First-principles data

## w-AlN, vacancy–B complex (V$_{\mathrm{N}}$–B$_{\mathrm{Al}}$), charge 0, spin 1/2, about Cs symmetry, nucleus: Al with 3 N at 1.90 to 1.92 Å, 3.34 Å from the atom with the most spin, mean of 2 alike
PBEsol on HSE06 geometries results
²⁷Al quadrupolar coupling constant: 5.94 MHz
local spin population from Voronoi analysis: 0.053 electrons